Computed values

compound & space group & method & result \\
\hline
Np2Rh2In & P4/mbm & r²SCAN & electric field gradient (EFG) Vzz at rhodium nuclei 8.80 ×10²¹ V/m²; (Vxx − Vyy)/Vzz at the Rh site 0.81; electric field gradient (EFG) Vzz at indium nuclei 10.9 ×10²¹ V/m²; (Vxx − Vyy)/Vzz at the In site 0.00; magnitude of the In quadrupole coupling constant 203 MHz; maximum indium nuclear quadrupole resonance (NQR) frequency 33.9 MHz \\
Ti2RhPdGa2 & P-6m2 & r²SCAN & width of the hyperbolic region 0.00 eV; mean imaginary part of the interband dielectric function from 800 to 2500 nm 41 \\
HfZrCo2Zn & Imm2 & r²SCAN & modulus of rigidity 53.5 GPa; Young's modulus 143 GPa; Poisson's ratio 0.34; calculated density 9.62 g/cm³; bulk modulus B 148 GPa; universal elastic anisotropy index 0.51 \\
Sc5Co4Cu & P4/mmm & r²SCAN & closest Sc–Co contact distance 2.68 Å; closest Sc–Cu contact distance 2.81 Å \\
C18H15BrO3 & P2_1 & r²SCAN + spin-orbit coupling & SOC-corrected r2SCAN band gap 2.95 eV \\
AgVS2 & C2/m & HSE & calculated energy gap 1.46 eV \\
Th2Fe17H3 & R-3m & r²SCAN & mean Bader atomic volume of thorium 20.8 Å3; mean Bader atomic volume of iron 12.8 Å3; mean Bader atomic volume of hydrogen 4.6 Å3 \\
ScPd & Pnma & r²SCAN & closest Sc–Pd contact distance 2.69 Å \\
K2NpSbTe4 & P2/m & r²SCAN+rVV10 & separation of the two highest valence bands in the VBM spin channel 0.07 eV \\
Ag4InF8 & R-3m & r²SCAN & silver 4d occupation number per atom 9.8; occupied Ag 4d band center relative to the Fermi level -2.10 eV; indium 5s occupation number per atom 0.4; occupied In 5s band center relative to the Fermi level -6.56 eV; indium 5p occupation number per atom 0.5; occupied In 5p band center relative to the Fermi level -5.02 eV \\
C10H12AgN3O6 & P-1 & r²SCAN+rVV10 & ΔE_hull 343 meV atom⁻¹; cohesion energy 4.67 eV/atom; calculated density 2.07 g/cm³ \\
Y2Ir2In & Immm & r²SCAN & mean Bader atomic volume of yttrium 15.3 Å3; mean Bader atomic volume of iridium 27.6 Å3; mean Bader atomic volume of indium 21.6 Å3 \\
RaCeO3 & Imma & HSE & calculated energy gap 4.09 eV \\
LaPtAl & Pbcm & r²SCAN & mean Bader atomic volume of lanthanum 23.1 Å3; mean Bader atomic volume of platinum 31.7 Å3; mean Bader atomic volume of aluminum 11.7 Å3 \\
Ba2In2Sn2As & C2/m & r²SCAN & mean Bader effective charge QB of Ba 1.25 e; mean Bader effective charge QB of In 0.13 e; mean Bader effective charge QB of Sn -0.67 e; mean Bader effective charge QB of As -1.42 e \\
La5SiTe4 & I4/m & r²SCAN+rVV10 & stiffness coefficient c16 22.1 GPa \\